## the reaction Al(CH3CH(CH2)CH3)(hfac)* → Al(CH3CH(CH2)CH3)* + hfac* on Al/Cu-terminated η2-CuAl(001) (axes b < c < a), hfac: hexafluoroacetylacetonate
rev-vdW-DF2 results
remark: a lower path, on which other bonds change too, may exist; further bonds break past the saddle
length of the breaking Al-O bond in the transition state: 3.28 Å
abs(ν_imag) at the TS, rigid slab: 65 cm^-1
net charge on the adsorbate at the saddle point (Bader partitioning): -1.70 e
ΔE_ZPE‡ for the forward reaction: -0.06 eV